{"formula": "Cl2 on amorphous SiO2 with 4.1 OH/nm²", "case": "molecular adsorption, coverage 0.69 nm⁻²", "xc": "RPBE-D3//r2SCAN+rVV10", "remark": "the same calculation in r2SCAN+rVV10 missed its lab check; one small patch, and a learned potential made the glass; the surface is metastable, as it has a lower form", "energy of adsorption, negative when adsorption is favorable [eV]": -0.41}
{"formula": "PhEt adsorbed on hydroxylated α-Al2O3(0001), with 15.3 bridging OH per nm²", "case": "coverage 0.73 per nm², intact", "xc": "HSE06-D3//r2SCAN+rVV10", "remark": "not checked against measurements", "energy of adsorption, negative when adsorption is favorable [eV]": -0.76}
{"formula": "ZrCl4/Si(100)-(2×1) with OH and H on opposite ends of each dimer and every OH on the same side of the row", "case": "molecular adsorption, coverage 0.85 nm⁻²", "xc": "rev-vdW-DF2//r2SCAN+rVV10", "remark": "not checked against measurements", "energy of adsorption, negative when adsorption is favorable [eV]": -1.06}
{"formula": "MoO2Cl2/m-HfO2(-111), hydroxylated (terminal OH: 2.3 nm⁻², bridging OH: 2.3 nm⁻², H2O: 2.3 nm⁻²)", "case": "molecular adsorption, coverage 0.76 nm⁻²", "xc": "RPA@PBEsol//r2SCAN+rVV10", "remark": "not checked against measurements; a bond of the surface opens", "energy of adsorption, negative when adsorption is favorable [eV]": -1.89}
{"formula": "CoCp2 adsorbed on β-Si3N4(0001) with 6.0 OH and 6.0 NH per nm²", "case": "molecular adsorption, coverage 0.67 nm⁻²", "xc": "RPBE-D3//r2SCAN+rVV10", "remark": "not checked against measurements; the surface is metastable, as it has a lower form", "energy of adsorption, negative when adsorption is favorable [eV]": -0.49}
{"formula": "CH3OH on Ru(10-11)", "xc": "r2SCAN+rVV10//rev-vdW-DF2", "remark": "the same calculation in rev-vdW-DF2 missed its lab check", "Ead (negative = bound) [eV]": -0.97, "formation energy E_f with respect to gaseous CH4, H2O and H2 [eV]": 0.31}
{"formula": "hexafluorobutadiene adsorbed on hydroxylated monoclinic ZrO2(-111), with 4.5 bridging OH per nm²", "case": "coverage 0.75 per nm², intact", "xc": "ωB97M-V//r2SCAN+rVV10", "remark": "not checked against measurements", "energy of adsorption, negative when adsorption is favorable [eV]": -1.47}